With r²SCAN+rVV10, we obtain for Tl2Ce2MnS6 in C2/m, no. 12 a magnetic moment of 0.5 μB per atom.

Calculations on Sc2CuGe2 in P4/mbm, no. 127 with r2SCAN yield a Sc 3d electron count per atom (filled states) of 1.9, a mean energy of the filled scandium 3d states measured from the Fermi level of -1.91 eV, a Cu 3d electron count per atom (filled states) of 9.7, a mean energy of the filled copper 3d states measured from the Fermi level of -3.22 eV, a Ge 4s electron count per atom (filled states) of 1.4 and a mean energy of the filled germanium 4s states measured from the Fermi level of -9.03 eV.

With r2SCAN, we obtain for LaMnNi2 in R-3m, no. 166 a bulk elastic modulus of 82 GPa.

Calculations on BaMg2ZnSe4 in Cmcm, no. 63 with r²SCAN+rVV10 yield a shortest Zn–Se bond length of 2.40 Å, a shortest Mg–Se bond length of 2.74 Å and a shortest Ba–Se bond length of 3.19 Å.

With HSE06, we obtain for TlBa3IrO6 in R-3c a calculated minimum direct band gap of 1.31 eV, a calculated band gap including spin-orbit coupling of 1.17 eV and a calculated lowest direct energy gap with spin–orbit effects of 1.22 eV.

With r²SCAN+U+rVV10, we obtain for CsLiCoBr4 in P21/m, no. 11 a mean Bader atomic volume of cesium of 38.9 Å^3, a mean Bader atomic volume of lithium of 4.1 Å^3, a mean Bader atomic volume of cobalt of 13.7 Å^3 and a mean Bader atomic volume of bromine of 39.5 Å^3.

With r2SCAN, we obtain for Sc2CoPtC in P4/mmm a volume of 15 Å³/atom.

With r²SCAN+rVV10, we obtain for Y5BiSb4 in R-3m, no. 166 a volume of 30 Å³/atom.

Calculations on Ti4Co2Ga5 in P2/m, no. 10 with r2SCAN yield a shear modulus G of 79.8 GPa, a modulus of elasticity of 198 GPa, a Poisson's ratio of 0.24, a density of 6.69 g/cm³, a bulk modulus of elasticity of 128 GPa and a universal elastic anisotropy (AU) of 0.24.

Calculations on C14H10FNOS in P-1, no. 2 with r²SCAN+rVV10 shifted to the HSE06 gap yield a refractive index for 589 nm light polarised at an angle of 16° to the b-axis of 1.57, a n(589 nm) at 29° from the a axis of 2.02 and a principal refractive index at 589 nm (axis inclined 46° to c) of 2.50.

With r²SCAN+rVV10, we obtain for C16H16BrNO3 in P-1, no. 2 an E above hull of 285 meV atom⁻¹, a cohesive energy Ec of 4.87 eV per atom and a density of 1.63 g/cm³.

Calculations on Ni3Ga2 in R-3m with r2SCAN yield an energy width ΔE of the hyperbolic window of 0.00 eV and an absorptive part ε2 of the interband dielectric function averaged from 800 to 2500 nm of 33.

With r2SCAN, we obtain for MnIr8 in I4/mmm a volume of 14 Å³/atom.

Calculations on CaCe2PN5 in I4/mcm with r²SCAN shifted to the HSE06 gap yield a no(589 nm) of 4.07 and a nc(589 nm) of 3.50.

Calculations on La5ScIn6 in Immm, no. 71 with r2SCAN yield a reflectivity for light of wavelength 450 nm of 57 %, a reflectivity for light of wavelength 550 nm of 61 %, a reflectivity for light of wavelength 633 nm of 58 % and a reflectivity for light of wavelength 650 nm of 58 %.

Calculations on SrZr4Se8 in R-3m, no. 166 with r²SCAN+rVV10 yield an unscreened Drude plasma energy of 2.81 eV, an unscreened plasma energy (minimum over polarisation directions) of 0.94 eV, a lowest plasmon energy of 1.18 eV, a spectral width of the transmission window above the plasmon of 0.46 eV, an opaque-surface solar absorptance α_sol of 68 % and a T_lum (film thickness 10 nm) of 47 %.

With r2SCAN, we obtain for La4N2S3 in Pnnm, no. 58 a shear modulus G of 30.6 GPa, a modulus of elasticity of 78.0 GPa, a Poisson's ratio of 0.28, a density of 5.25 g/cm³, a bulk modulus of elasticity of 42.8 GPa and a universal elastic anisotropy (AU) of 3.0.

With r2SCAN, we obtain for MgAu2Sn in Pm, no. 6 a plasma frequency of 6.77 eV, an rms band velocity at the Fermi level of 10.3 ×10⁵ m/s, a ρ0 × λ of 11.8 ×10⁻¹⁶ Ω m², a lowest plasma frequency ωp of 6.36 eV, a maximum plasma energy ħω_p of 7.35 eV and a ρλ product along the best axis of 10.3 ×10⁻¹⁶ Ω m².

With r2SCAN, we obtain for Sc4GeCAs in I4mm, no. 107 a real part of the dielectric constant at a wavelength of 633 nm of 10 and an optical dielectric constant (imaginary part, 633 nm) of 14.

With r2SCAN, we obtain for Gd2MgGe2 in P4/mbm, no. 127 a ΔEf of -0.8 eV per atom.

Calculations on YAg3 in Pmmn, no. 59 with r2SCAN yield an electronic density of states at the Fermi level N(EF) of 0.41 per eV per atom.

With r2SCAN, we obtain for YCuGa in P-6m2, no. 187 (remark: metallic, and in good metals electrons carry most of the heat) a bulk modulus divided by modulus of rigidity of 1.68, a vl of 4.95 km s⁻¹, a transverse elastic wave velocity vt of 2.85 km s⁻¹, a vm of 3.17 km s⁻¹, a T_Debye of 352 K and a lower limit of lattice thermal conductivity of 0.83 W m-1 K-1.

With r²SCAN+rVV10, we obtain for TaIrS4 in Pmn21, no. 31 a bulk elastic modulus of 49 GPa.

With r2SCAN, we obtain for CuBe2GaS4 in I-42m, no. 121 an E above hull of 27 meV atom⁻¹, a cohesive energy Ec of 4.21 eV per atom and a density of 3.53 g/cm³.